[DFT-r2SCAN] orthorhombic TaW₅Mo (010) surface (Fmm2), 11.2 Å thick film: surface energy = 3.33 J/m^2
[DFT-HSE06] Lu2Ge2O7 (C2/m), (110) surface, 16.1 Å film: EA = 2.60 eV